DFT results

ordered Ge0.5Sn0.25Si0.25O2 (Immm) / SevenNet-l3i5+D3(BJ) (machine-learned potential) / shear modulus (VRH average): 111.7 GPa / Hill Young's modulus EH: 284.5 GPa / Γ-point frequency of the computational cell's topmost phonon branch: 861.5 1/cm / mixing energy relative to GeSiO4 and GeSnO4 in the Cmmm structure: 48.37 meV per atom
Ba2SrSi6N2O12 (P3) / MACE-MPA-0+D3(BJ) (machine-learned potential) / shear modulus (VRH average): 42.71 GPa / Hill Young's modulus EH: 108.0 GPa / Γ-point frequency of the computational cell's topmost phonon branch: 1019 1/cm / mixing energy relative to Ba3Si6N2O12 and Sr3Si6N2O12 in the P-3 structure: 2.104 meV per atom / Poisson's ratio (Voigt–Reuss–Hill average): 0.265 / longitudinal acoustic velocity (polycrystalline average): 5.783 km s⁻¹
CNbV (P3m1) / PET-OMat-S (machine-learned potential) / shear modulus (VRH average): 75.40 GPa / Hill Young's modulus EH: 201.7 GPa / c11: 375.8 GPa / c12: 122.6 GPa / c13: 127.2 GPa / c33: 358.8 GPa
C5Mo6 (C2/m) / PET-OMAD-S (machine-learned potential) / shear modulus (VRH average): 150.7 GPa / Hill Young's modulus EH: 389.6 GPa / Poisson's ratio (Voigt–Reuss–Hill average): 0.293 / longitudinal acoustic velocity (polycrystalline average): 7.560 km s⁻¹ / transverse sound velocity vt of the polycrystalline aggregate: 4.092 km s⁻¹ / Debye characteristic temperature from elastic data: 617.7 K
Cl6CsRbSn (F-43m) / PBE / shear modulus (VRH average): 4.57 GPa / Hill Young's modulus EH: 11.73 GPa / Γ-point frequency of the computational cell's topmost phonon branch: 285.7 1/cm / mixing energy relative to Cs2SnCl6 and Rb2SnCl6 in the Fm-3m structure: 1.853 meV per atom / Poisson's ratio (Voigt–Reuss–Hill average): 0.283 / longitudinal acoustic velocity (polycrystalline average): 2.219 km s⁻¹
ordered Mg0.5Hg0.5SiS3 (R3) / MACE-MPA-0 (machine-learned potential) / shear modulus (VRH average): 29.82 GPa / Hill Young's modulus EH: 77.91 GPa / c11: 167.3 GPa / c12: 75.37 GPa / c13: 26.54 GPa / c33: 77.55 GPa
AuCuNa6O4 (Cmmm) / PBE / shear modulus (VRH average): 15.49 GPa / Hill Young's modulus EH: 41.05 GPa
CGeSi10Sn8 (P1) / PET-OMat-S (machine-learned potential) / shear modulus (VRH average): 33.73 GPa / Hill Young's modulus EH: 85.38 GPa / Γ-point frequency of the computational cell's topmost phonon branch: 653.9 1/cm / mixing energy relative to Si5GeSn4 and Si5CSn4 in the Cm structure: 9.912 meV per atom / Poisson's ratio (Voigt–Reuss–Hill average): 0.266 / longitudinal acoustic velocity (polycrystalline average): 4.882 km s⁻¹